With vdW-DF2, we obtain for the (110) face of Pd3AuZn4 (P4/mmm) (4.1 Å slab) (remark: doubtful) a DOS near E_F (about ±0.2 eV) of 0.314 states/eV per atom.

Calculations on the (001) face of Sc3Te4 (C2/m) (18.8 Å slab) with vdW-DF2 yield a DOS near E_F (about ±0.2 eV) of 0.561 states/eV per atom.

With r2SCAN meta-GGA, we obtain for the (100) face of RhNi (I41/amd) (5.4 Å slab) a DOS near E_F (about ±0.2 eV) of 1.417 states/eV per atom, a spin polarization around the Fermi energy of -43.06 % and a maximum local spin moment of 0.929 μB.

Calculations on a slab model of the (110) surface of CaPtZn3 (~10 Å slab cut parallel to {112} of the tetragonal parent structure, with Ba occupying the outermost Ca sites) with HSE06 hybrid DFT (remark: doubtful) yield a DOS near E_F (about ±0.2 eV) of 0.340 states/eV per atom.

With HSE06 hybrid DFT, we obtain for the (001) surface of SrNi2In2 (C2/m) (9.6 Å film) (remark: doubtful) a DOS near E_F (about ±0.2 eV) of 0.607 states/eV per atom.

With HSE06 hybrid DFT, we obtain for the (11-20) face of LaRh2CoGa4 (R-3m) (8.3 Å slab) a DOS near E_F (about ±0.2 eV) of 0.383 states/eV per atom.

Calculations on the (11-20) face of MgIr2Zn6 (R-3m) (3.6 Å slab) with r2SCAN meta-GGA (remark: doubtful) yield a DOS near E_F (about ±0.2 eV) of 0.399 states/eV per atom.

Calculations on the (10-10) face of tin monoarsenide (P63/mmc) (6.9 Å slab) with HISS (remark: doubtful) yield a DOS near E_F (about ±0.2 eV) of 0.326 states/eV per atom.

Calculations on a (100) film of TiIrAl2 (about 8 Å thick, with Pt for the outermost Al) with DFT (PBEsol) yield a DOS near E_F (about ±0.2 eV) of 0.526 states/eV per atom.

Calculations on the (100) surface of SrZn2AlSi (I4mm) (8.5 Å film) with DFT (PBEsol) yield a DOS near E_F (about ±0.2 eV) of 0.434 states/eV per atom.

Calculations on a (100) film of CaAu2Si2 (about 11 Å thick) with r2SCAN meta-GGA yield a DOS near E_F (about ±0.2 eV) of 0.371 states/eV per atom.

With DFT (PBEsol), we obtain for the (010) face of CaIn2SnBi2 (Pmc21) (10.7 Å slab) a DOS near E_F (about ±0.2 eV) of 0.376 states/eV per atom.